crystal & space group & method & minimum H–O interatomic distance [Å] & minimum N–H interatomic distance [Å] & minimum B–O interatomic distance [Å] & minimum P–O interatomic distance [Å] & minimum Fe–O interatomic distance [Å] \\
\hline
NH4FeBP2O8(OH) & P21/c & r2SCAN+U & 0.96 & 1.02 & 1.46 & 1.51 & 1.95 \\